Computed values

We ran scalar-relativistic r²SCAN on an isolated pair of neutral Mg and Sc atoms (lowest electronic state found, the interaction energy over the bare nuclei's repulsion) (remark: not checked against measurements) and found that its interatomic screening function at 1 Å separation is 0.0196, its interatomic screening function at 1.1 Å separation is 0.0145, its interatomic screening function at 1.2 Å separation is 0.0106, its interatomic screening function at 1.3 Å separation is 0.00781, its interatomic screening function at 1.4 Å separation is 0.00584 and its interatomic screening function at 1.5 Å separation is 0.00447. When an isolated S⁰–Ag⁰ atom pair (lowest electronic state found, the interaction energy over the bare nuclei's repulsion) is calculated with scalar-relativistic r²SCAN (remark: not checked against measurements), the interatomic screening function at 0.25 Å separation is 0.186, the interatomic screening function at 0.3 Å separation is 0.148, the interatomic screening function at 0.35 Å separation is 0.120, the interatomic screening function at 0.4 Å separation is 0.0959, the interatomic screening function at 0.45 Å separation is 0.0774 and the interatomic screening function at 0.5 Å separation is 0.0633. When an isolated pair of neutral Li and Co atoms (lowest electronic state found, the interaction energy over the bare nuclei's repulsion) is calculated with scalar-relativistic r²SCAN (remark: not checked against measurements), the interatomic screening function at 0.07 Å separation is 0.603, the interatomic screening function at 0.1 Å separation is 0.506, the interatomic screening function at 0.125 Å separation is 0.444, the interatomic screening function at 0.15 Å separation is 0.391, the interatomic screening function at 0.2 Å separation is 0.304 and the interatomic screening function at 0.25 Å separation is 0.235. We ran scalar-relativistic r²SCAN on an isolated Cl⁰–Co⁰ atom pair (lowest electronic state found, the interaction energy over the bare nuclei's repulsion) (remark: not checked against measurements; r2SCAN's free Co atom has a configuration that isn't the lowest in CCSD(T)) and found that its interatomic screening function at 0.8 Å separation is 0.0188, its interatomic screening function at 0.9 Å separation is 0.0125, its interatomic screening function at 1 Å separation is 0.00867, its interatomic screening function at 1.1 Å separation is 0.00589, its interatomic screening function at 1.2 Å separation is 0.00389 and its interatomic screening function at 1.3 Å separation is 0.00241. When an isolated Zn⁰–Ba⁰ atom pair (lowest electronic state found, the interaction energy over the bare nuclei's repulsion) is calculated with scalar-relativistic r²SCAN (remark: not checked against measurements), the interatomic screening function at 0.7 Å separation is 0.0224, the interatomic screening function at 0.8 Å separation is 0.0153, the interatomic screening function at 0.9 Å separation is 0.0104, the interatomic screening function at 1 Å separation is 0.00722, the interatomic screening function at 1.1 Å separation is 0.00512 and the interatomic screening function at 1.2 Å separation is 0.00371. When an isolated I⁰–Cs⁰ atom pair (lowest electronic state found, the interaction energy over the bare nuclei's repulsion) is calculated with scalar-relativistic r²SCAN (remark: not checked against measurements), the interatomic screening function at 0.8 Å separation is 0.0155, the interatomic screening function at 0.9 Å separation is 0.0113, the interatomic screening function at 1 Å separation is 0.00833, the interatomic screening function at 1.1 Å separation is 0.00625, the interatomic screening function at 1.2 Å separation is 0.00478 and the interatomic screening function at 1.3 Å separation is 0.00369. When an isolated Fe⁰–Rb⁰ atom pair (lowest electronic state found, the interaction energy over the bare nuclei's repulsion) is calculated with scalar-relativistic r²SCAN (remark: not checked against measurements), the interatomic screening function at 0.25 Å separation is 0.179, the interatomic screening function at 0.3 Å separation is 0.142, the interatomic screening function at 0.35 Å separation is 0.110, the interatomic screening function at 0.4 Å separation is 0.0865, the interatomic screening function at 0.45 Å separation is 0.0695 and the interatomic screening function at 0.5 Å separation is 0.0568. We ran scalar-relativistic r²SCAN on an isolated Cl⁰–Au⁰ atom pair (lowest electronic state found, the interaction energy over the bare nuclei's repulsion) (remark: not checked against measurements) and found that its interatomic screening function at 0.3 Å separation is 0.121, its interatomic screening function at 0.35 Å separation is 0.0952, its interatomic screening function at 0.4 Å separation is 0.0755, its interatomic screening function at 0.45 Å separation is 0.0601, its interatomic screening function at 0.5 Å separation is 0.0484 and its interatomic screening function at 0.6 Å separation is 0.0326. We ran scalar-relativistic r²SCAN on an isolated pair of neutral As and W atoms (lowest electronic state found, the interaction energy over the bare nuclei's repulsion) (remark: not checked against measurements) and found that its interatomic screening function at 0.8 Å separation is 0.0111 and its interatomic screening function at 0.9 Å separation is 0.00763. We ran scalar-relativistic r²SCAN on an isolated Sc⁰–Tl⁰ atom pair (lowest electronic state found, the interaction energy over the bare nuclei's repulsion) (remark: not checked against measurements) and found that its interatomic screening function at 0.3 Å separation is 0.118, its interatomic screening function at 0.35 Å separation is 0.0922, its interatomic screening function at 0.4 Å separation is 0.0725, its interatomic screening function at 0.45 Å separation is 0.0577, its interatomic screening function at 0.5 Å separation is 0.0467 and its interatomic screening function at 0.6 Å separation is 0.0316. When an isolated Mn⁰–Bi⁰ atom pair (lowest electronic state found, the interaction energy over the bare nuclei's repulsion) is calculated with scalar-relativistic r²SCAN (remark: not checked against measurements), the interatomic screening function at 0.35 Å separation is 0.0880, the interatomic screening function at 0.4 Å separation is 0.0688, the interatomic screening function at 0.45 Å separation is 0.0548, the interatomic screening function at 0.5 Å separation is 0.0442, the interatomic screening function at 0.6 Å separation is 0.0288 and the interatomic screening function at 0.7 Å separation is 0.0190. When an isolated Rb⁰–Nb⁰ atom pair (lowest electronic state found, the interaction energy over the bare nuclei's repulsion) is calculated with scalar-relativistic r²SCAN (remark: not checked against measurements), the interatomic screening function at 1.3 Å separation is 0.00357, the interatomic screening function at 1.4 Å separation is 0.00258, the interatomic screening function at 1.5 Å separation is 0.00187, the interatomic screening function at 1.6 Å separation is 0.00134, the interatomic screening function at 1.8 Å separation is 0.000674 and the interatomic screening function at 2 Å separation is 0.000331. When an isolated Ar⁰–W⁰ atom pair (lowest electronic state found, the interaction energy over the bare nuclei's repulsion) is calculated with scalar-relativistic r²SCAN (remark: not checked against measurements; lacks spin-orbit coupling, which matters here), the interatomic screening function at 1 Å separation is 0.00743, the interatomic screening function at 1.1 Å separation is 0.00534, the interatomic screening function at 1.2 Å separation is 0.00388, the interatomic screening function at 1.3 Å separation is 0.00283, the interatomic screening function at 1.4 Å separation is 0.00204 and the interatomic screening function at 1.5 Å separation is 0.00147. When an isolated N⁰–As⁰ atom pair (lowest electronic state found, the interaction energy over the bare nuclei's repulsion) is calculated with scalar-relativistic r²SCAN (remark: not checked against measurements), the interatomic screening function at 1.5 Å separation is -0.00196. We ran scalar-relativistic r²SCAN on an isolated P⁰–Pt⁰ atom pair (lowest electronic state found, the interaction energy over the bare nuclei's repulsion) (remark: not checked against measurements) and found that its interatomic screening function at 0.6 Å separation is 0.0326, its interatomic screening function at 0.7 Å separation is 0.0225, its interatomic screening function at 0.8 Å separation is 0.0157 and its interatomic screening function at 0.9 Å separation is 0.0108. When an isolated Cl⁰–Ag⁰ atom pair (lowest electronic state found, the interaction energy over the bare nuclei's repulsion) is calculated with scalar-relativistic r²SCAN (remark: not checked against measurements), the interatomic screening function at 0.25 Å separation is 0.184, the interatomic screening function at 0.3 Å separation is 0.147, the interatomic screening function at 0.35 Å separation is 0.119, the interatomic screening function at 0.4 Å separation is 0.0946, the interatomic screening function at 0.45 Å separation is 0.0765 and the interatomic screening function at 0.5 Å separation is 0.0628. When an isolated O⁰–Na⁰ atom pair (lowest electronic state found, the interaction energy over the bare nuclei's repulsion) is calculated with scalar-relativistic r²SCAN (remark: not checked against measurements), the interatomic screening function at 0.3 Å separation is 0.224, the interatomic screening function at 0.35 Å separation is 0.181, the interatomic screening function at 0.4 Å separation is 0.146, the interatomic screening function at 0.45 Å separation is 0.117, the interatomic screening function at 0.5 Å separation is 0.0945 and the interatomic screening function at 0.6 Å separation is 0.0621. We ran scalar-relativistic r²SCAN on an isolated pair of neutral C and S atoms (lowest electronic state found, the interaction energy over the bare nuclei's repulsion) (remark: not checked against measurements; the basis may hold a barely bound electron too tightly) and found that its interatomic screening function at 0.15 Å separation is 0.414. We ran scalar-relativistic r²SCAN on an isolated Cr⁰–Se⁰ atom pair (lowest electronic state found, the interaction energy over the bare nuclei's repulsion) (remark: not checked against measurements) and found that its interatomic screening function at 2 Å separation is -0.000413. We ran scalar-relativistic r²SCAN on an isolated pair of neutral Na and Hf atoms (lowest electronic state found, the interaction energy over the bare nuclei's repulsion) (remark: not checked against measurements) and found that its interatomic screening function at 0.6 Å separation is 0.0329, its interatomic screening function at 0.7 Å separation is 0.0220 and its interatomic screening function at 0.8 Å separation is 0.0152. We ran scalar-relativistic r²SCAN on an isolated H⁰–He⁰ atom pair (lowest electronic state found, the interaction energy over the bare nuclei's repulsion) (remark: not checked against measurements) and found that its interatomic screening function at 0.05 Å separation is 0.814, its interatomic screening function at 0.07 Å separation is 0.746, its interatomic screening function at 0.1 Å separation is 0.653, its interatomic screening function at 0.125 Å separation is 0.584, its interatomic screening function at 0.15 Å separation is 0.522 and its interatomic screening function at 0.2 Å separation is 0.420. We ran scalar-relativistic r²SCAN on an isolated Nb⁰–Ag⁰ atom pair (lowest electronic state found, the interaction energy over the bare nuclei's repulsion) (remark: not checked against measurements) and found that its interatomic screening function at 0.3 Å separation is 0.122, its interatomic screening function at 0.35 Å separation is 0.0980, its interatomic screening function at 0.4 Å separation is 0.0776, its interatomic screening function at 0.45 Å separation is 0.0617, its interatomic screening function at 0.5 Å separation is 0.0502 and its interatomic screening function at 0.6 Å separation is 0.0345. When an isolated Co⁰–Tc⁰ atom pair (lowest electronic state found, the interaction energy over the bare nuclei's repulsion) is calculated with scalar-relativistic r²SCAN (remark: not checked against measurements), the interatomic screening function at 0.6 Å separation is 0.0359, the interatomic screening function at 0.7 Å separation is 0.0224 and the interatomic screening function at 0.8 Å separation is 0.0143. When an isolated pair of neutral Si and Sn atoms (lowest electronic state found, the interaction energy over the bare nuclei's repulsion) is calculated with scalar-relativistic r²SCAN (remark: not checked against measurements), the interatomic screening function at 2.2 Å separation is -0.000527.